Simulation summary

formula, space group, case, method, remark, result
NiPt6Fe, "P4/mmm, tetragonal", -, r²SCAN-L, doubtful, spin polarisation near the Fermi level -22.43 %
Mo2VTiO6, "R3, rhombohedral", -, mBEEF, doubtful, spin polarisation near the Fermi level -14.91 %; largest spin moment on one atom 1.751 μB
HfFe2Al, P4/mmm, P4/mmm order with 67% unlike pairs, DFT-PBEsol, doubtful, spin polarisation near the Fermi level -35.94 %
ZrFe2Cu6S8, "P-4m2, tetragonal", -, DFT-PBEsol, not the ground state, spin polarisation near the Fermi level 22.28 %; largest spin moment on one atom 2.174 μB